| Crystal | Space group | Method | Remark | Total magnetic moment per atom [Bohr magnetons per atom] |
|---|---|---|---|---|
| perovskite neodymium chromite | - | r²SCAN+U | 4f moments left out | 0.00 |
| tetragonal ThLa2H6 | I4/mmm, no. 139 | r²SCAN | - | 0.00 |
| Sr2FeN2 | P-1 | r²SCAN | the magnetic order is undecided | 0.08 |
| KNbS2 | P63/mmc | r²SCAN | - | 0.00 |
| trigonal Mg2SrAs2 | P-3m1, no. 164 | r²SCAN | - | 0.00 |
| cubic ScNi4Ag3O12 | Im-3, no. 204 | r²SCAN | - | 0.20 |
| K2GeOS2 | P21/c | r²SCAN | - | 0.00 |
| monoclinic CdMg2Te3 | Cc, no. 9 | r²SCAN | - | 0.00 |
| Mg3Ru2 | P4132 | r²SCAN | - | 0.00 |
| orthorhombic NiTmGe3 | Cmmm, no. 65 | r²SCAN+rVV10 | 4f moments left out | 0.00 |
| tetragonal barium trisulfide (BaS3) | P-42_1m, no. 113 | r²SCAN+rVV10 | - | 0.00 |
| columbite-type nickel metavanadate | - | r²SCAN+U | the magnetic order is undecided | 0.22 |